Computed values

Fe3Si (Fm-3m), Ru substituting for Si, 1 in 8
functional: r2SCAN+rVV10
density of states within about 0.4 eV of the Fermi level: 0.745 states/eV per atom
spin polarisation near the Fermi level: -39.93 %
net spin moment of the cell: 55 μB
largest spin moment on one atom: 2.672 μB

Sr-Pd-Ni-Zn compound SrPdNiZn (#160)
functional: DFT-r2SCAN
density of states within about 0.4 eV of the Fermi level: 0.489 states/eV per atom

Ca3Pd2Sn3 (C2/m), (010) surface, 4.6 Å film
functional: DFT-r2SCAN
surface energy: 1.0 J/m²

Nb-Ru-Co compound Nb₂RuCo₃ (#194), (101̄0) surface plane, t_film = 8.2 Å
functional: DFT-PBEsol
surface energy: 2.9 J/m²

SnHgCu₂SSe₃ (#8), Ga substituting for Sn, site fraction 1/4
functional: DFT-r2SCAN
substitution energy: -0.6 eV

MgHg3Se4 (P-43m), I substituting for Se, 1 in 16
functional: vdW-DF3-opt2
remark: doubtful: it includes the strain energy of another functional's geometry
substitution energy: -0.1 eV

MnCr2TeO8 (Cmmm), neutral Te-on-Cr antisite, 24-atom cell
functional: DFT-PBEsol
remark: not the ground state
mean outward shift of the defect site's first shell of neighbours: 0.109 Å
largest shift of a host atom: 0.233 Å

AlAg₂AsS₄ (#1), Sn substituting for As, site fraction 1/4
functional: DFT-PBEsol
lattice constant a: 5.152 Å
lattice constant b: 5.926 Å
lattice constant c: 6.507 Å
mean distance from the doped site to its 4 nearest neighbours: 2.574 Å
change in volume per atom: 2.084 %

V-Ir compound VIr₃ (#194), (0001) surface plane, t_film = 8.6 Å
functional: MS-B86bl
remark: doubtful: it includes the strain energy of another functional's geometry
surface energy: 2.9 J/m²

CoPdSi (cobalt palladium silicide) (#129), Ga substituting for Si, site fraction 1/8
functional: DFT (LDA)
remark: doubtful
spin polarisation near the Fermi level: -31.19 %
net spin moment of the cell: 3.392 μB

Cs₂TlRuF₆ (cesium thallium ruthenium fluoride) (#225), (110) surface plane, t_film = 6.5 Å
functional: DFT-PBEsol
largest spin moment on one atom: 0.665 μB

Zr₃V₂C₅ (zirconium vanadium carbide) (#166), Ti substituting for Zr (site 2 of 2), site fraction 1/12
functional: DFT-PBEsol
remark: doubtful: the cells may differ in a second way, such as a distortion that only some of them made, so their differences needn't come from the stated change
substitution energy: 0.0 eV

(112̄0)-oriented TiCdTeO₆ surface (#149), t_film = 7.7 Å
functional: HSEsol
electron affinity: 4.9 eV

AlSc₃As₄S₁₆ (#82)
functional: PET-OMat-S (machine-learned potential)
remark: doubtful: the cell and its end members may not have kept one structure
energy of mixing from ScAsS4 and AlAsS4 in the I-4 structure: 2.435 meV/atom

BiScBa₂O₂Te₃ (#8)
functional: DFT-r2SCAN
energy of formation: -2.0 eV per atom

(100)-oriented ordered Ga₀.₅Al₀.₅As₀.₅Sb₀.₅ surface (#25), t_film = 18.8 Å
functional: DFT (LDA)
remark: doubtful: it includes the strain energy of another functional's geometry
surface energy: 0.7 J/m²